At the DFT-LDA level, Be3MgO4 (Pm) shows a shear modulus (Hill average) of 89.93 GPa, a Young's modulus (Hill average) of 233.4 GPa, a Poisson's ratio (Hill average) of 0.298, a longitudinal speed of sound in a polycrystal of 10.13 km/s and a transverse speed of sound in a polycrystal of 5.436 km/s.